According to r2SCAN+U, rocksalt EuS (low: 30, high: 60, field: 5) has a T(ΔS_max) of 12 K.
According to r2SCAN+U, LiEuN (P4₂/mmc) (low: 30, high: 60, field: 5) has a T(ΔS_max) of 56 K.